Crystal, Space group, System, Method, Remark, Result
Ba2Nb2O7, #12, uniaxial strain ∥ [010]: +3%, r2SCAN+D3(BJ), -, strain energy per atom 0.866 meV per atom; uniaxial stress (tension positive) 0.486 GPa
baddeleyite TiO2, -, "ε_biax = +3% in the (001) plane, all other strains zero", DFT-r2SCAN, -, strain energy per atom 23.35 meV per atom; average in-plane stress (tensile positive) 10.96 GPa
Ga3P2As, #119, -1% (001) biaxial strain, PET-OMat-S (machine-learned potential), -, strain energy per atom 1.679 meV per atom; average in-plane stress (tensile positive) -1.253 GPa
NaLiCdO2, P3m1, -1.5% biaxial strain in the (11-20) plane, DFT-r2SCAN, -, strain energy per atom 2.288 meV per atom; average in-plane stress (tensile positive) -2.012 GPa
ZnAl2Se4, P-42m, "+1.5% uniaxial strain along [110], other dimensions held", SevenNet-l3i5 (machine-learned potential), -, strain energy per atom 1.502 meV per atom; uniaxial stress (tension positive) 1.290 GPa
InSe, #12, -1.5% (100) biaxial strain, r2SCAN+rVV10, doubtful: it relaxed to a cell whose proportions differ from the given one's by over 8%, strain energy per atom 2.220 meV per atom; average in-plane stress (tensile positive) -0.925 GPa
HfGeO4, #65, "ε_biax = +3% in the (001) plane, all other strains zero", vdW-DF-cx, -, strain energy per atom 26.67 meV per atom; average in-plane stress (tensile positive) 12.33 GPa
InGaAl2P4, P-42m, "+2.4% uniaxial strain along [001], other dimensions held", DFT-r2SCAN, -, strain energy per atom 4.715 meV per atom; uniaxial stress (tension positive) 2.937 GPa
ScGaAl2N4, Pmm2, +2% biaxial strain in the (001) plane, DFT-PBEsol, -, strain energy per atom 5.350 meV per atom; average in-plane stress (tensile positive) 3.574 GPa
ordered In0.75Ga0.25Te0.5Se0.25S0.25, #8, +2.25% shear deformation between [001] and [010], rVV10, -, strain energy per atom 1.004 meV per atom; stress in shear 0.441 GPa
LaIBr2, #36, uniaxial strain ∥ [100]: +2%, rVV10, -, strain energy per atom 1.875 meV per atom; uniaxial stress (tension positive) 0.859 GPa
HgPtCl6, #12, uniaxial strain ∥ [001]: -1.5%, r2SCAN+D3(BJ), -, strain energy per atom 0.514 meV per atom; uniaxial stress (tension positive) -0.451 GPa